Calculations on a Ge dangling bond backed by two Si and one Ge near the interface of SiO2 on relaxed Si0.75Ge0.25(001) (1.4 Å into the Si0.75Ge0.25 from interface 1, total charge +1, reaction: Ge-H + H in a bond of the channel → bare Ge + H2) with HSE06 (remark: one path at one site in one model; the reactants have a lower arrangement; this method missed its lab check) yield an E(initial) − E(neutral DB) − E(H2, gas) − E(hole at Si0.75Ge0.25 VBM) of 0.12 eV.